Relaxed structures from a DFT study of these cases:
- WCl5 adsorbed on bare Mo(110)
- the reaction WCl5 → WCl* + Cl* + Cl* + Cl* + Cl* on bare Mo(110)
- the reaction WCl5 → WCl4* + Cl* on bare Mo(110)

They can include metastable forms and reference structures, such as a clean host or a free molecule. Learned potentials proposed many of the starting structures, and made any amorphous part.

A slab (Cl5Mo64W, net moment 0.6 μB), relaxed in r2SCAN+rVV10 with the first 32 atoms held:
70
Lattice="10.8912 0 0 -3.6304 10.2683 0 0 0 25" pbc="T T F"
Mo 0.908 1.284 6
Mo 3.63 1.284 6
Mo 6.353 1.284 6
Mo 9.076 1.284 6
Mo 0 3.851 6
Mo 2.723 3.851 6
Mo 5.446 3.851 6
Mo 8.168 3.851 6
Mo -0.908 6.418 6
Mo 1.815 6.418 6
Mo 4.538 6.418 6
Mo 7.261 6.418 6
Mo -1.815 8.985 6
Mo 0.908 8.985 6
Mo 3.63 8.985 6
Mo 6.353 8.985 6
Mo 0 0 8.223
Mo 2.723 0 8.223
Mo 5.446 0 8.223
Mo 8.168 0 8.223
Mo -0.908 2.567 8.223
Mo 1.815 2.567 8.223
Mo 4.538 2.567 8.223
Mo 7.261 2.567 8.223
Mo -1.815 5.134 8.223
Mo 0.908 5.134 8.223
Mo 3.63 5.134 8.223
Mo 6.353 5.134 8.223
Mo -2.723 7.701 8.223
Mo 0 7.701 8.223
Mo 2.723 7.701 8.223
Mo 5.446 7.701 8.223
Mo 0.932 1.309 10.427
Mo 8.15 3.834 10.438
Mo 4.523 6.386 10.427
Mo 0.917 9.007 10.438
Mo 6.347 8.989 10.422
Mo 3.646 1.28 10.463
Mo 6.377 1.267 10.47
Mo 9.085 1.272 10.454
Mo 5.454 3.837 10.463
Mo -0.017 3.859 10.456
Mo 2.717 3.854 10.478
Mo -0.915 6.423 10.453
Mo 1.802 6.431 10.455
Mo 7.257 6.399 10.47
Mo -1.799 8.995 10.47
Mo 3.644 8.98 10.454
Mo 0.013 0.059 12.586
Mo 4.564 2.547 12.582
Mo 1.807 2.586 12.553
Mo 7.27 2.57 12.582
Mo 9.96 2.615 12.571
Mo -1.809 5.114 12.618
Mo 0.954 5.102 12.6
Mo 3.61 5.136 12.553
Mo 6.38 5.119 12.647
Mo 0.02 7.702 12.617
Mo 2.67 7.708 12.571
Mo 5.395 7.67 12.585
Mo -0.885 10.248 12.645
Mo 1.816 10.258 12.581
Mo 8.113 7.739 12.666
Mo 4.591 10.231 12.761
Cl -1.312 6.703 14.487
W 6.692 8.744 14.687
Cl 1.172 0.334 14.799
Cl 5.518 6.481 14.797
Cl 4.739 10.12 15.221
Cl 7.543 8.143 16.762

A slab (Cl5Mo64W), relaxed in r2SCAN+rVV10 with the first 32 atoms held:
70
Lattice="10.8912 0 0 -3.6304 10.2683 0 0 0 25" pbc="T T F"
Mo 0.908 1.284 6
Mo 3.63 1.284 6
Mo 6.353 1.284 6
Mo 9.076 1.284 6
Mo 0 3.851 6
Mo 2.723 3.851 6
Mo 5.446 3.851 6
Mo 8.168 3.851 6
Mo -0.908 6.418 6
Mo 1.815 6.418 6
Mo 4.538 6.418 6
Mo 7.261 6.418 6
Mo -1.815 8.985 6
Mo 0.908 8.985 6
Mo 3.63 8.985 6
Mo 6.353 8.985 6
Mo 0 0 8.223
Mo 2.723 0 8.223
Mo 5.446 0 8.223
Mo 8.168 0 8.223
Mo -0.908 2.567 8.223
Mo 1.815 2.567 8.223
Mo 4.538 2.567 8.223
Mo 7.261 2.567 8.223
Mo -1.815 5.134 8.223
Mo 0.908 5.134 8.223
Mo 3.63 5.134 8.223
Mo 6.353 5.134 8.223
Mo -2.723 7.701 8.223
Mo 0 7.701 8.223
Mo 2.723 7.701 8.223
Mo 5.446 7.701 8.223
Mo 0.904 1.3 10.422
Mo 9.095 1.311 10.421
Mo 2.706 3.848 10.422
Mo -0.001 3.851 10.446
Mo 8.185 3.852 10.423
Mo -0.903 6.402 10.423
Mo 1.796 6.39 10.421
Mo 3.63 8.985 10.436
Mo 3.645 1.273 10.496
Mo 6.358 1.293 10.47
Mo 5.445 3.851 10.475
Mo 4.533 6.407 10.47
Mo 7.246 6.428 10.496
Mo -1.816 8.985 10.475
Mo 0.9 8.976 10.469
Mo 6.361 8.993 10.468
Mo 9.961 2.535 12.542
Mo 0.932 5.165 12.542
Mo 8.183 0.021 12.56
Mo 2.617 0.079 12.582
Mo 7.255 2.544 12.649
Mo 1.811 2.571 12.588
Mo 4.427 2.641 12.583
Mo -1.811 5.131 12.589
Mo 6.464 5.059 12.584
Mo 3.637 5.158 12.65
Mo -2.615 7.622 12.583
Mo 0.018 7.717 12.648
Mo 2.707 7.68 12.557
Mo 7.241 10.253 12.647
Mo 5.415 7.725 12.875
Mo 1.848 10.245 12.879
W 3.63 8.982 14.436
Cl 5.71 1.93 14.567
Cl 5.182 5.773 14.567
Cl 7.176 8.594 14.567
Cl 0.083 9.375 14.569
Cl 3.605 8.999 16.73

A slab (Cl5Mo64W, net moment 0.6 μB), relaxed in r2SCAN+rVV10 with the first 32 atoms held:
70
Lattice="10.8912 0 0 -3.6304 10.2683 0 0 0 25" pbc="T T F"
Mo 0.908 1.284 6
Mo 3.63 1.284 6
Mo 6.353 1.284 6
Mo 9.076 1.284 6
Mo 0 3.851 6
Mo 2.723 3.851 6
Mo 5.446 3.851 6
Mo 8.168 3.851 6
Mo -0.908 6.418 6
Mo 1.815 6.418 6
Mo 4.538 6.418 6
Mo 7.261 6.418 6
Mo -1.815 8.985 6
Mo 0.908 8.985 6
Mo 3.63 8.985 6
Mo 6.353 8.985 6
Mo 0 0 8.223
Mo 2.723 0 8.223
Mo 5.446 0 8.223
Mo 8.168 0 8.223
Mo -0.908 2.567 8.223
Mo 1.815 2.567 8.223
Mo 4.538 2.567 8.223
Mo 7.261 2.567 8.223
Mo -1.815 5.134 8.223
Mo 0.908 5.134 8.223
Mo 3.63 5.134 8.223
Mo 6.353 5.134 8.223
Mo -2.723 7.701 8.223
Mo 0 7.701 8.223
Mo 2.723 7.701 8.223
Mo 5.446 7.701 8.223
Mo 9.072 1.288 10.447
Mo 2.726 3.845 10.447
Mo -0.915 6.421 10.449
Mo 1.808 6.402 10.437
Mo -1.808 8.982 10.45
Mo 6.361 9 10.437
Mo 0.913 1.289 10.461
Mo 3.639 1.283 10.454
Mo 6.367 1.278 10.471
Mo -0.005 3.845 10.46
Mo 5.431 3.856 10.471
Mo 8.16 3.851 10.454
Mo 4.529 6.415 10.455
Mo 7.271 6.408 10.455
Mo 0.898 8.994 10.455
Mo 3.64 8.988 10.454
Mo 0.009 0.012 12.553
Mo 2.69 0.025 12.59
Mo 5.379 0.017 12.616
Mo 1.826 2.555 12.577
Mo 4.531 2.569 12.588
Mo 7.268 2.566 12.589
Mo 9.973 2.579 12.576
Mo -1.784 5.11 12.59
Mo 0.899 5.122 12.552
Mo 6.422 5.116 12.616
Mo -2.662 7.681 12.618
Mo -0.06 7.721 12.62
Mo 2.692 7.683 12.574
Mo 5.476 7.719 12.573
Mo 8.188 0.002 12.708
Mo 3.61 5.133 12.709
Cl 6.482 6.856 14.716
Cl 1.682 8.542 14.715
W 4.084 7.696 14.757
Cl 3.433 5.356 15.117
Cl 4.736 10.039 15.115
Cl 4.08 7.701 17.147

A slab (Cl5Mo64W), relaxed in r2SCAN+rVV10 with the first 32 atoms held:
70
Lattice="10.8912 0 0 -3.6304 10.2683 0 0 0 25" pbc="T T F"
Mo 0.908 1.284 6
Mo 3.63 1.284 6
Mo 6.353 1.284 6
Mo 9.076 1.284 6
Mo 0 3.851 6
Mo 2.723 3.851 6
Mo 5.446 3.851 6
Mo 8.168 3.851 6
Mo -0.908 6.418 6
Mo 1.815 6.418 6
Mo 4.538 6.418 6
Mo 7.261 6.418 6
Mo -1.815 8.985 6
Mo 0.908 8.985 6
Mo 3.63 8.985 6
Mo 6.353 8.985 6
Mo 0 0 8.223
Mo 2.723 0 8.223
Mo 5.446 0 8.223
Mo 8.168 0 8.223
Mo -0.908 2.567 8.223
Mo 1.815 2.567 8.223
Mo 4.538 2.567 8.223
Mo 7.261 2.567 8.223
Mo -1.815 5.134 8.223
Mo 0.908 5.134 8.223
Mo 3.63 5.134 8.223
Mo 6.353 5.134 8.223
Mo -2.723 7.701 8.223
Mo 0 7.701 8.223
Mo 2.723 7.701 8.223
Mo 5.446 7.701 8.223
Mo 6.341 1.3 10.449
Mo 5.463 3.883 10.433
Mo 8.182 3.861 10.413
Mo -0.903 6.404 10.444
Mo 4.53 6.427 10.446
Mo -1.832 8.954 10.434
Mo 0.89 8.968 10.442
Mo 6.345 8.976 10.435
Mo 0.917 1.274 10.487
Mo 3.628 1.295 10.453
Mo 9.08 1.283 10.463
Mo 0.018 3.835 10.473
Mo 2.749 3.848 10.479
Mo 1.815 6.411 10.464
Mo 7.26 6.423 10.466
Mo 3.626 8.988 10.451
Mo 6.382 5.162 12.531
Mo 8.157 7.722 12.545
Mo 4.571 10.21 12.549
Mo 5.448 0.043 12.603
Mo 4.585 2.648 12.623
Mo 7.305 2.566 12.606
Mo 9.867 2.628 12.611
Mo -1.787 5.129 12.585
Mo 0.884 5.141 12.572
Mo 2.746 7.691 12.572
Mo 5.429 7.702 12.592
Mo -3.618 10.247 12.639
Mo -0.922 10.201 12.634
Mo 3.567 5.143 12.663
Mo 0.049 7.711 12.662
Mo 1.873 2.443 12.776
Cl 0.097 1.689 14.547
W 3.601 1.307 14.622
Cl 6.09 1.406 14.683
Cl 3.956 3.866 14.865
Cl -0.365 9.057 14.866
Cl 2.656 1.406 16.733

A slab (Cl5Mo64W, net moment 0.5 μB), relaxed in r2SCAN+rVV10 with the first 32 atoms held:
70
Lattice="10.8912 0 0 -3.6304 10.2683 0 0 0 25" pbc="T T F"
Mo 0.908 1.284 6
Mo 3.63 1.284 6
Mo 6.353 1.284 6
Mo 9.076 1.284 6
Mo 0 3.851 6
Mo 2.723 3.851 6
Mo 5.446 3.851 6
Mo 8.168 3.851 6
Mo -0.908 6.418 6
Mo 1.815 6.418 6
Mo 4.538 6.418 6
Mo 7.261 6.418 6
Mo -1.815 8.985 6
Mo 0.908 8.985 6
Mo 3.63 8.985 6
Mo 6.353 8.985 6
Mo 0 0 8.223
Mo 2.723 0 8.223
Mo 5.446 0 8.223
Mo 8.168 0 8.223
Mo -0.908 2.567 8.223
Mo 1.815 2.567 8.223
Mo 4.538 2.567 8.223
Mo 7.261 2.567 8.223
Mo -1.815 5.134 8.223
Mo 0.908 5.134 8.223
Mo 3.63 5.134 8.223
Mo 6.353 5.134 8.223
Mo -2.723 7.701 8.223
Mo 0 7.701 8.223
Mo 2.723 7.701 8.223
Mo 5.446 7.701 8.223
Mo 6.357 1.278 10.447
Mo 5.438 3.835 10.437
Mo -0.9 6.433 10.437
Mo 1.823 6.415 10.45
Mo -1.819 8.99 10.447
Mo 0.899 1.284 10.454
Mo 3.626 1.278 10.461
Mo 9.062 1.288 10.471
Mo 0.01 3.841 10.455
Mo 8.159 3.847 10.455
Mo 2.715 3.853 10.45
Mo 4.528 6.427 10.454
Mo 7.27 6.42 10.455
Mo 0.912 8.99 10.46
Mo 3.639 8.985 10.454
Mo 6.368 8.98 10.471
Mo 2.713 0.012 12.576
Mo 8.161 0.001 12.589
Mo -0.84 2.549 12.616
Mo 1.847 2.543 12.59
Mo 4.53 2.555 12.553
Mo 0.967 5.114 12.62
Mo 6.323 5.117 12.574
Mo -1.784 5.151 12.574
Mo 3.569 5.154 12.619
Mo 0.009 7.713 12.553
Mo 2.691 7.724 12.59
Mo 5.378 7.718 12.617
Mo -3.623 10.266 12.589
Mo 1.825 10.256 12.576
Mo 7.241 2.564 12.708
Mo -2.703 7.704 12.708
Cl -0.772 4.292 14.713
Cl 5.317 5.981 14.716
W 7.716 5.139 14.756
Cl 7.061 2.798 15.114
Cl -2.522 7.479 15.115
Cl 7.722 5.135 17.145

A slab (Cl5Mo64W), relaxed in r2SCAN+rVV10 with the first 32 atoms held:
70
Lattice="10.8912 0 0 -3.6304 10.2683 0 0 0 25" pbc="T T F"
Mo 0.908 1.284 6
Mo 3.63 1.284 6
Mo 6.353 1.284 6
Mo 9.076 1.284 6
Mo 0 3.851 6
Mo 2.723 3.851 6
Mo 5.446 3.851 6
Mo 8.168 3.851 6
Mo -0.908 6.418 6
Mo 1.815 6.418 6
Mo 4.538 6.418 6
Mo 7.261 6.418 6
Mo -1.815 8.985 6
Mo 0.908 8.985 6
Mo 3.63 8.985 6
Mo 6.353 8.985 6
Mo 0 0 8.223
Mo 2.723 0 8.223
Mo 5.446 0 8.223
Mo 8.168 0 8.223
Mo -0.908 2.567 8.223
Mo 1.815 2.567 8.223
Mo 4.538 2.567 8.223
Mo 7.261 2.567 8.223
Mo -1.815 5.134 8.223
Mo 0.908 5.134 8.223
Mo 3.63 5.134 8.223
Mo 6.353 5.134 8.223
Mo -2.723 7.701 8.223
Mo 0 7.701 8.223
Mo 2.723 7.701 8.223
Mo 5.446 7.701 8.223
Mo 0.894 1.281 10.443
Mo 6.361 1.282 10.447
Mo 9.068 1.301 10.437
Mo -0.004 3.832 10.434
Mo 2.703 3.833 10.439
Mo 7.259 6.444 10.441
Mo -1.811 8.984 10.442
Mo 6.361 9.012 10.427
Mo 3.626 1.284 10.461
Mo 5.431 3.849 10.465
Mo 8.159 3.858 10.458
Mo -0.898 6.411 10.467
Mo 1.818 6.4 10.479
Mo 4.542 6.431 10.464
Mo 0.926 8.968 10.471
Mo 3.65 8.984 10.451
Mo 0.027 0.016 12.532
Mo 5.392 0.007 12.561
Mo 8.119 0.033 12.606
Mo 4.586 2.489 12.595
Mo 7.287 2.519 12.596
Mo -0.892 2.579 12.574
Mo 1.773 2.638 12.6
Mo -1.81 5.124 12.553
Mo 0.899 5.157 12.624
Mo -2.698 7.696 12.605
Mo 5.527 7.745 12.615
Mo -0.09 7.776 12.628
Mo -0.9 10.241 12.577
Mo 3.676 5.117 12.717
Mo 6.369 5.12 12.713
Mo 2.776 7.599 12.773
Cl 3.235 3.284 14.523
W 4.949 6.359 14.61
Cl 1.067 6.822 14.559
Cl 4.182 8.73 14.653
Cl 6.521 4.656 15.172
Cl 3.941 6.199 16.719

A slab (Cl5Mo64W), relaxed in r2SCAN+rVV10 with the first 32 atoms held:
70
Lattice="10.8912 0 0 -3.6304 10.2683 0 0 0 25" pbc="T T F"
Mo 0.908 1.284 6
Mo 3.63 1.284 6
Mo 6.353 1.284 6
Mo 9.076 1.284 6
Mo 0 3.851 6
Mo 2.723 3.851 6
Mo 5.446 3.851 6
Mo 8.168 3.851 6
Mo -0.908 6.418 6
Mo 1.815 6.418 6
Mo 4.538 6.418 6
Mo 7.261 6.418 6
Mo -1.815 8.985 6
Mo 0.908 8.985 6
Mo 3.63 8.985 6
Mo 6.353 8.985 6
Mo 0 0 8.223
Mo 2.723 0 8.223
Mo 5.446 0 8.223
Mo 8.168 0 8.223
Mo -0.908 2.567 8.223
Mo 1.815 2.567 8.223
Mo 4.538 2.567 8.223
Mo 7.261 2.567 8.223
Mo -1.815 5.134 8.223
Mo 0.908 5.134 8.223
Mo 3.63 5.134 8.223
Mo 6.353 5.134 8.223
Mo -2.723 7.701 8.223
Mo 0 7.701 8.223
Mo 2.723 7.701 8.223
Mo 5.446 7.701 8.223
Mo 0.917 1.274 10.448
Mo 9.091 1.316 10.421
Mo 1.809 6.377 10.417
Mo -1.818 9.002 10.436
Mo 3.627 8.992 10.416
Mo 3.637 1.283 10.45
Mo 6.361 1.288 10.469
Mo 0.003 3.846 10.467
Mo 2.734 3.846 10.455
Mo 5.427 3.848 10.463
Mo 8.15 3.865 10.478
Mo -0.926 6.43 10.466
Mo 4.533 6.415 10.477
Mo 7.25 6.422 10.477
Mo 0.914 8.974 10.456
Mo 6.347 8.992 10.463
Mo -0.89 2.566 12.541
Mo 0.896 5.137 12.546
Mo -0.036 7.702 12.538
Mo 8.181 0.035 12.628
Mo 1.834 2.561 12.582
Mo 4.522 2.574 12.584
Mo 7.214 2.555 12.631
Mo -1.742 5.082 12.605
Mo 6.32 5.177 12.647
Mo 2.692 7.674 12.612
Mo 8.133 7.713 12.633
Mo 1.752 10.248 12.647
Mo -3.592 10.251 12.569
Mo -0.925 10.266 12.581
Mo 3.693 5.146 12.683
Mo 5.43 7.792 12.671
Cl 7.902 5.953 14.525
W 3.512 9.011 14.624
Cl 7.947 1.161 14.874
Cl 2.794 6.522 14.857
Cl 1.411 10.019 15.178
Cl 5.588 8.072 15.258

A slab (Cl5Mo64W), relaxed in r2SCAN+rVV10 with the first 32 atoms held:
70
Lattice="10.8912 0 0 -3.6304 10.2683 0 0 0 25" pbc="T T F"
Mo 0.908 1.284 6
Mo 3.63 1.284 6
Mo 6.353 1.284 6
Mo 9.076 1.284 6
Mo 0 3.851 6
Mo 2.723 3.851 6
Mo 5.446 3.851 6
Mo 8.168 3.851 6
Mo -0.908 6.418 6
Mo 1.815 6.418 6
Mo 4.538 6.418 6
Mo 7.261 6.418 6
Mo -1.815 8.985 6
Mo 0.908 8.985 6
Mo 3.63 8.985 6
Mo 6.353 8.985 6
Mo 0 0 8.223
Mo 2.723 0 8.223
Mo 5.446 0 8.223
Mo 8.168 0 8.223
Mo -0.908 2.567 8.223
Mo 1.815 2.567 8.223
Mo 4.538 2.567 8.223
Mo 7.261 2.567 8.223
Mo -1.815 5.134 8.223
Mo 0.908 5.134 8.223
Mo 3.63 5.134 8.223
Mo 6.353 5.134 8.223
Mo -2.723 7.701 8.223
Mo 0 7.701 8.223
Mo 2.723 7.701 8.223
Mo 5.446 7.701 8.223
Mo 3.615 1.267 10.44
Mo 9.08 1.304 10.444
Mo 2.712 3.811 10.438
Mo 7.264 6.412 10.439
Mo 4.565 6.467 10.414
Mo -1.839 8.967 10.423
Mo 3.653 8.991 10.437
Mo 0.908 1.278 10.478
Mo 6.357 1.287 10.456
Mo 0.001 3.834 10.454
Mo 5.434 3.88 10.466
Mo 8.155 3.861 10.475
Mo -0.908 6.408 10.46
Mo 1.798 6.416 10.45
Mo 0.912 8.975 10.462
Mo 6.36 9.009 10.471
Mo 3.624 5.201 12.522
Mo 0.049 0.016 12.565
Mo 2.711 0.005 12.615
Mo 8.133 0.017 12.637
Mo 7.295 2.503 12.587
Mo 9.973 2.578 12.593
Mo 9.053 5.123 12.569
Mo 0.9 5.163 12.648
Mo -0.078 7.741 12.574
Mo 5.528 7.664 12.567
Mo 8.157 7.69 12.579
Mo 1.871 10.209 12.569
Mo 4.558 2.474 12.709
Mo 1.776 2.69 12.691
Mo 6.319 5.106 12.736
Mo 2.7 7.727 12.726
W 3.976 4.015 14.533
Cl 4.336 8.599 14.549
Cl 4.24 0.625 14.561
Cl 1.082 6.895 14.574
Cl 1.907 3.111 15.261
Cl 5.996 4.974 15.308
